Computed values

Sr2CuO4 (I4/mmm) (at 16 GPa) was studied in DFT (PBEsol), where its average volume per atom equals 11.5 A^3/atom. Within DFT (PBEsol), La2OTeS (Ima2, #46) is found to have an average volume per atom of 24.6 A^3/atom. Within DFT (PBEsol), WTi3C4 (Pmm2) is found to have an average volume per atom of 10.5 A^3/atom. Within PET-MAD-S 1.6 (machine-learned potential), ordered Mg0.75Cd0.25F2 (Immm, #71) is found to have an average volume per atom of 11.9 A^3/atom.